crystal & case & method & remark & result \\
\hline
elementary step SiH3CH3* → SiH2CH3* + H* on the Si-precovered (15.8 per nm²) Si-terminated PtSi(011) surface, axes b < a < c & surface cell area 1.58 nm² & harmonic transition-state theory on RPBE//rev-vdW-DF2 & the surface itself rearranges; the layer rearranges into a lower form than its reference; an adsorbed state may be short-lived; the search may have missed a lower arrangement of the layer & log10 of the backward rate constant in s⁻¹ (300 °C, per site at unit coverages) -3.7 \\
surface reaction H2O_ad → OH_ad + H_ad on Si-terminated WSi2(112) (tetragonal phase) in the presence of 14.5 coadsorbed O per nm² & surface cell area 1.24 nm² & harmonic transition-state theory on rev-vdW-DF2 & this method missed its lab check on clean surfaces' barriers; the surface itself rearranges; the layer rearranges into a lower form than its reference; the layer rearranges into a higher form than its reference, and a lower one may exist; the layer has a lower arrangement that the search missed; may include a further rebuilding of the surface; only an estimate, as no saddle converged & log10 of the backward rate constant in s⁻¹ (300 °C, per site at unit coverages) -7.9 \\
the reaction O2* → 2 O* on Ru(0001) precovered with 2.9 PF3 per nm² & 1.02 nm² cell & harmonic transition-state theory on optB88-vdW//rev-vdW-DF2 & the same calculation in rev-vdW-DF2 missed its lab check on clean surfaces' barriers; the saddle is mainly another motion than the bond's breaking & log10 of the backward rate constant in s⁻¹ (300 °C, per site at unit coverages) -21.3 \\
reaction Hf(cyclo[C(CH2)CHCHCHCH])(CH3O)(MeCp)(CH3)* → Hf(CH3O)(MeCp)(CH3)* + cyclo[C(CH2)CHCHCHCH]* on Si-terminated HfSi(210) (axes b < c < a) & - & harmonic transition-state theory on RPBE//rev-vdW-DF2 & - & log10 of the backward rate constant in s⁻¹ (300 °C, per site at unit coverages) -2.2 \\
dissociation of adsorbed NH3 into adsorbed NH2 and H on (CH3)3CN-precovered Mo(321) (3.0 (CH3)3CN per nm²) & surface cell area 1.67 nm² & harmonic transition-state theory on optB88-vdW//rev-vdW-DF2 & the same calculation in rev-vdW-DF2 missed its lab check on clean surfaces' barriers; the layer has a lower arrangement that the search missed; counts from the reactant's rearranged layer; the top may be too high, as its layer is in a higher form than the reactant's; the search may have missed a lower arrangement of the layer & log10 of the backward rate constant in s⁻¹ (300 °C, per site at unit coverages) -5.4 \\
reaction Si2H6* → 2 SiH3* on Ni/Si-terminated NiSi(111) precovered with 1.3 iPr-amd per nm² & 1.54 nm² cell, iPr-amd: N,N'-diisopropylacetamidinate & harmonic transition-state theory on rev-vdW-DF2 & this method missed its lab check on clean surfaces' barriers & log10 of the backward rate constant in s⁻¹ (300 °C, per site at unit coverages) -2.6 \\
the reaction AlH(CH3)2* → AlH(CH3)* + CH3* on Al-terminated Al3Ti(110) precovered with 15.0 F per nm² & 1.4 nm² cell & harmonic transition-state theory on RPBE//rev-vdW-DF2 & the surface itself rearranges; the layer rearranges into a lower form than its reference; the layer has a lower arrangement that the search missed; the barrier may be too high, as the path starts above the reactants' lowest state; the saddle has no imaginary mode on a rigid slab; the layer rearranges into a higher form than its reference, and a lower one may exist; may include a further rebuilding of the surface; the saddle is mainly another motion than the bond's breaking & log10 of the backward rate constant in s⁻¹ (300 °C, per site at unit coverages) -16.5 \\
SiF3I* → SiF3* + I* elementary reaction on Si-terminated ZrSi2 ((021) facet, axes c < a < b) & - & harmonic transition-state theory on RPBE//rev-vdW-DF2 & the saddle is mainly another motion than the bond's breaking & log10 of the backward rate constant in s⁻¹ (300 °C, per site at unit coverages) -2.1; log10 of the reaction probability per collision from the gas (300 °C) -8.3 \\